DFT results

* a-InGaZnO$_4$ (cooling rate 3 K/ps), O atom (bonded to 3 In and 1 Ga; 3.81 Å from the defect) at an O vacancy holding one H (charge -1; as H on metal; the missing O was bonded to 3 Ga; nearest metals Ga at 1.9 Å, Ga at 2.4 Å, Ga at 2.5 Å, Ga at 2.7 Å and Zn at 3.4 Å): HSE06 on r2SCAN geometries (remark: such values missed their lab check; a learned potential made the glass; it may ionize in a larger cell; metals trap two of the electrons, and in HSE06 such forms are almost never as stable as charge +1; the sign means little, as η is near 1) NQCC C_Q for ¹⁷O -3.03 MHz